DFT results

compound & symmetry & case & theory & remark & result \\
\hline
gaseous ClO3⁺ & - & singlet, cation of: chlorine trioxide & ωB97X-D3(BJ) & - & ZPVE 0.341 eV \\
clean, distorted cubic TaN(100) surface & - & surface Ta atom (bonded to 5 N, and to Cl of the adsorbate; 0.6 Å below the adsorbate-free surface's top heavy atom; one of 2 alike) beside intact adsorbed AlCl3, adsorbed at a surface density of 0.65 × 10¹⁴ per cm² & RPBE ΔSCF on r²SCAN+rVV10 geometries & its lab check passed, but had no case like this; the thin slab distorts; the surface is metastable, as it has a lower form; the slab is probably too thin, so it may be 0.4 eV off & Ta 4f7/2 BE shift from the substrate signal -0.13 eV \\
hydroxylated monoclinic ZrO2(001), with 7.5 bridging OH per nm² & - & reaction O-HfCl3* + H2O → O-HfCl2(OH)* + HCl (co-reactant's ligand exchange; following O-H* + HfCl4 → O-HfCl3* + HCl; the grafted Hf is bonded to two O and one OH of the surface), 1.07 nm² cell & r²SCAN+rVV10 & not checked against measurements; other bonds change too & ΔE_rxn from the separated reactants to the separated products -0.04 eV; reaction energy to the adsorbed product state, referenced to the separated reactants, before desorption -0.64 eV; E_des (product) 0.60 eV \\
bare Ru(0001) versus amorphous Al2O3 with 7.2 OH per nm² & - & initial uptake of (benzene)(1,3-cyclohexadiene)ruthenium with no inhibitor, precursor at 10 Pa & transition-state theory on r²SCAN+rVV10 (no better than guessing on published processes) & this method missed its lab check on sticking probabilities; first steps on ideal surfaces, not a film's selectivity; one patch of a glass that a learned potential made; the limits are for a further step that takes 1 s or no time; the slab has a lower form; this approach missed its lab check on selectivity; uptake on Al2O3 may be too low; uptake on Ru(0001) may be too high & lower bound on the base-10 logarithm of the uptake rate on Ru(0001) relative to Al₂O₃ at 150 °C 6.0; lower bound on the base-10 logarithm of the uptake rate on Ru(0001) relative to Al₂O₃ at 250 °C 6.1; lower bound on the base-10 logarithm of the uptake rate on Ru(0001) relative to Al₂O₃ at 350 °C 6.1; upper limit of log10(R_Ru(0001)/R_Al₂O₃) for uptake at 150 °C 10.2; upper limit of log10(R_Ru(0001)/R_Al₂O₃) for uptake at 250 °C 11.9; upper limit of log10(R_Ru(0001)/R_Al₂O₃) for uptake at 350 °C 13.1 \\
bare Si(100), with buckled dimers (p(2×2)) versus amorphous Si3N4 with 4.3 NH2 and 4.3 NH per nm² & - & initial uptake of SiHCl3 with no inhibitor, precursor pressure of 10 Pa & transition-state theory on rev-vdW-DF2//r²SCAN+rVV10 (no better than guessing on published processes) & this method missed its lab check on sticking probabilities; first steps on ideal surfaces, not a film's selectivity; one patch of a glass that a learned potential made; the slab has a lower form; this approach missed its lab check on selectivity & base-10 logarithm of the relative uptake rate on bare silicon versus Si₃N₄ at 400 °C -0.1; base-10 logarithm of the relative uptake rate on bare silicon versus Si₃N₄ at 500 °C 0.1; base-10 logarithm of the relative uptake rate on bare silicon versus Si₃N₄ at 600 °C -0.4 \\
bare W(110) & - & reaction [S]* + Zr(NMe2)4 → NMe2* + [S]Zr(NMe2)3* (Zr(NMe2)4 = tetrakis(dimethylamido)zirconium) at a full inhibitor layer of butanethiol (bound by BuSH → C4H9* + S* + ½ H2; 2.7 per nm²), 1.48 nm² cell, gas at 10 Pa & transition-state theory on optB88-vdW//r²SCAN+rVV10 & not checked against measurements; from a constrained structure, not a true saddle; with estimated vibrations & decadic logarithm of the rate coefficient in s⁻¹ for reaction out of the adsorbed state at 250 °C 0.7 \\
wurtzite GaN doped with 33.3% Dy on the cation sites & - & stress-free, one Ga₃₂Dy₁₆N₄₈ SQS, most favourable unconstrained ferroelectric reversal path identified in a cell of 48 f.u. & r²SCAN+rVV10 & not checked against measurements & barrier height for polarization switching 57.6 meV per formula unit \\
isolated system of one neutral magnesium atom and one neutral palladium atom & - & head-on impact, CM-frame energies, lowest electronic state obtained & scalar-relativistic ωB97M-V & not checked against measurements & apsis of the collision at 1000 eV 0.510 Å; apsis of the collision at 3000 eV 0.3406 Å \\
substitution step from [TaO(OH)₃(H₂O)₂] + HNO₂ to [Ta(NO₂)(OH)₄(H₂O)] + H₂O in water & - & ligand, in any protonation state: nitrite & ωB97M-V/SMD//B3LYP-D4 with no outer waters & not checked against measurements, and ωB97M-V/SMD's mean absolute error on binding constants is 8.1 log units & log10 equilibrium constant (25 °C) 4.4; standard Gibbs free energy change for the reaction at 25 °C -24.9 kJ mol⁻¹ \\
Lu-substituted AlN in the layered hexagonal phase, kept flat, with Lu at 8.33% cation-site occupancy & - & in-plane lattice fixed to that of wurtzite (0001) at 0% biaxial strain, one Al₄₄Lu₄N₄₈ special quasirandom structure & PBEsol & not checked against measurements & unit-cell dimension a 3.165 Å; lattice constant c 4.469 Å \\
TiSi₂ & No. 70 & freestanding (010) thin film (t = 1.85 nm), 27-atomic-layer slab, Si termination on both sides, each truncated 0.72 Å above the underlying Ti layer, axes chosen so that a < b < c & r2SCAN & - & relaxed d_1,2 (top layer = 1) 0.596 Å; relaxed d_2,3 (top layer = 1) 0.671 Å; relaxed d_3,4 (top layer = 1) 0.477 Å \\
heavily doped InP (F-43m) with 3.12% substitution of P by S ([S] = 6.1×10²⁰ cm⁻³) & - & periodic doping, neutral charge state, lattice vectors held at pristine r2SCAN+rVV10 values, SOC off & LAK on r²SCAN geometries & not checked against measurements; the sampled k-points may miss some valleys & Fermi energy measured from the bottom of the conduction band in the dopant-free host with as many added electrons and a uniform neutralizing background 0.817 eV \\